Simulation summary

* InAu₅Ge in P4/mmm: r2SCAN Re ε_r at 633 nm wavelength -15, ε″(633 nm) 15
* Au₃MgBa₂ in Fmmm: r2SCAN Re ε_r at 633 nm wavelength -7.6, ε″(633 nm) 12
* Ga₅Ba₂Ge₃ in Ibam: r2SCAN Re ε_r at 633 nm wavelength 7.6, ε″(633 nm) 19
* ordered W₀.₂₅Mo₀.₇₅Te₀.₅Se₀.₅S in P3m1: r²SCAN+rVV10 Re ε_r at 633 nm wavelength 17, ε″(633 nm) 8.7